Simulation summary

| formula | symmetry | functional | DOS at EF [per eV per atom] |
|---|---|---|---|
| orthorhombic YFeAl | Amm2, orthorhombic | r²SCAN | 0.57 |
| Ti3IrC | Imma | r²SCAN | 0.63 |
| monoclinic Li3Ce2PaS6 | C2/m, monoclinic | r²SCAN | 0.51 |
| monoclinic SrRh2As2 | P2_1/c, monoclinic | r²SCAN | 0.32 |